First-principles data

B2 Ce1 Ir2 (space group Fddd) by r²SCAN -> Bader volume averaged over Ce sites 19.4 Å^3, Bader volume averaged over Ir sites 19.4 Å^3, Bader volume averaged over B sites 8.5 Å^3
Ac1 As1 O2 Zr1 (space group Cmcm) by r²SCAN -> heat of formation -2.9 eV/atom
Cs5 O2 Pd1 Se1 (space group P4/mmm) by r²SCAN+rVV10 -> heat of formation -1.1 eV/atom
Ce1 K3 Pa2 Te6 (space group C2/m) by r²SCAN+rVV10 -> net spin moment 0.4 μB per atom
Bi1 Ca4 S1 Sb1 (space group I4mm) by HSE -> computed bandgap 1.4 eV
C15H10ClNO2 (space group P-1) by r²SCAN+rVV10 -> electron DOS effective mass 6.8 m0, N_C (300 K) 4.5e+20 cm⁻³, energy difference between the first and second conduction bands 0.22 eV, effective mass of a hole (m*_h) 6.8 m0, valence-band density-of-states effective mass 5.4 m0, hole effective density of states (Nv) at room temperature 3.1e+20 cm⁻³
La1 Pd5 (space group P6/mmm) by r²SCAN -> C11 198 GPa, C12 114 GPa, C13 105 GPa, C33 218 GPa, C44 47.4 GPa
In1 Nb2 Pd9 (space group P4/mmm) by r²SCAN -> on-site magnetic moment m_Nb 0.15 μB
In1 Mn4 Zr5 (space group P4/mmm) by r²SCAN -> C11 154 GPa, C12 37.3 GPa, C13 62.1 GPa, C33 127 GPa, C44 68.0 GPa, C66 29.9 GPa
Cl5 Cs2 Tl1 (space group Pnma) by r²SCAN+rVV10 -> number of electrons in occupied 5p states per Cs atom 6.0, VBM-referenced center of mass of the occupied Cs 5p partial DOS -5.79 eV, number of electrons in occupied 6s states per Tl atom 1.0, VBM-referenced center of mass of the occupied Tl 6s partial DOS -5.55 eV, number of electrons in occupied 6p states per Tl atom 1.4, number of electrons in occupied 3p states per Cl atom 5.5
In3 O4 P1 (space group P63) by r²SCAN -> Bader partial charge averaged over In sites 0.78 e, Bader partial charge averaged over P sites 3.84 e, Bader partial charge averaged over O sites -1.55 e
VFePd4 (space group Pmmm) by r²SCAN -> ε_2 at 3 eV excluding the intraband (Drude) term 17, ε_2 at 5 eV excluding the intraband (Drude) term 5.5
S2 Se4 Ta2 V1 (space group R3m) by r²SCAN+rVV10 -> absolute local spin moment on Ta including SOC 0.32 μB, absolute local spin moment on V including SOC 1.12 μB, spin contribution to the total magnetic moment with SOC 2.40 μB per formula unit
Na2Mn2(C2O4)(SO3)2·2H2O (space group C2/c) by r²SCAN+U+rVV10 -> nearest-neighbour H–O distance 0.98 angstrom, nearest-neighbour C–O distance 1.25 angstrom, nearest-neighbour S–O distance 1.53 angstrom, nearest-neighbour Mn–O distance 2.14 angstrom, nearest-neighbour Na–O distance 2.31 angstrom
Cu4 Ga2 Sc1 Ti1 (space group P4/mmm) by r²SCAN -> CIELAB lightness L* 69, redness (a*) 7, CIE b* -3, chroma (C*_ab) 7
Cd1 Cs1 Se2 Tl1 (space group C2/m) by r²SCAN+rVV10 -> V/N 34 Å³ per atom